formula  symmetry  method  result
MnFe2Ru2Ni7  Pmmm  SCAN  magnetization M 1.3 μB per atom
SnTiSi2O8  I-4m2  rigid-ion Morse (force field)  G_H 85.30 GPa; Hill Young's modulus E_H 226.3 GPa; C11 356.1 GPa; C12 200.5 GPa; C13 144.5 GPa; C33 291.0 GPa